monoclinic Ta8Nb3 [No. 12], (110) facet, 4.4 Å film by r2SCAN → mean distance to the nearest neighbour 2.630 Å, distance between the film's outermost nuclei 3.219 Å, shortest distance between two atoms 2.582 Å
tetragonal Mn2Pd3 [No. 139], Pt_Pd (next to 5 Mn and 9 Pd), 6.67% Pt by r2SCAN (remark: not the ground state; doubtful: the cells may differ in a second way, such as a distortion that only some of them made, so their differences needn't come from the stated change) → density of states within about 0.4 eV of the Fermi level 0.349 states/eV per atom, spin polarisation near the Fermi level -26.41 %
orthorhombic Ca2Ir4ZnGe3 [No. 21] by BEEF-vdW → density of states within about 0.4 eV of the Fermi level 0.375 states/eV per atom
monoclinic CaLaAgTe3 [No. 11], (001) facet, 9.5 Å film by HSE06 → calculated band gap 1.52 eV
monoclinic SrZnF4 [No. 15], Ba_Sr, 1 in 4 by MACE-MPA-0 (machine-learned potential) → substitution energy 0.32 eV
trigonal Sc3As2S [No. 164], (10-10) facet, 9.8 Å film by r2SCAN → surface energy 1.94 J/m2
rhombohedral La2PtPd [No. 166], (11-20) facet, 8.4 Å film by r²SCAN+SOC → work function 3.22 eV
orthorhombic La3AlO [No. 63], (100) facet, 5.7 Å film by HSE06 (remark: doubtful: it includes the strain energy of another functional's geometry) → surface energy 0.87 J/m2
triclinic Mg4ZnSTeSe3 [No. 1] by SevenNet-l3i5 (machine-learned potential) → formation energy -1.08 eV/atom
tetragonal SrCo2PAs [No. 107] by r2SCAN → magnetic moment 0.19 μB/atom
tetragonal BaMgPt2In [No. 119], Ge_In, 1 in 5 by HSE06 → substitution energy 0.03 eV
Ba4SeTe3 [Pmmm], S substituting for Te (site 2 of 2), 1 in 12 by r2SCAN → substitution energy -0.50 eV